Calculations on Na$_{2}$Mn$_{3}$I$_{2}$Cl$_{6}$ [R$\bar{3}$m] with r2SCAN+U+rVV10 yield an abs(m$_{spin}$) on Mn (SOC) of 4.51 μ_B.